According to a mean-field microkinetic model on optB88-vdW//rev-vdW-DF2 (worse than guessing on published processes), two-step molybdenum thermal ALD on a Mo(110) substrate with a MoO2(acac)2–HCHO pulse sequence (doses: 10 Pa for 2 s then 100 Pa for 10 s, with 5 s purges, acac: acetylacetonate) (remark: this model missed its lab check; the model has no sink for the precursor's carbon, so any that stays limits growth; saturation is unsure, as dense layers rebuild the surface; no growth of Mo, with solid C favoured; that may be false, as this functional puts deposition too far uphill) has a net Mo growth per cycle (100 °C) of 0.00 atoms/nm² and a net Mo growth per cycle (200 °C) of 0.00 atoms/nm².

According to rev-vdW-DF2 on r2SCAN+rVV10 geometries, single W atom on defective monolayer h-BN (free-standing, single B vacancy) (remark: not checked against measurements; assumes that the spin changes freely; leaving the opening costs more) has a barrier to pass through the sheet from where it lands of 1.24 eV.